Computed values

According to DFT-PBE, In3AlGa2P2As4 (space group C222) has an energy of mixing from In3Ga3P2As4 and In3Al3P2As4 in the P2 structure of 4.537 meV/atom.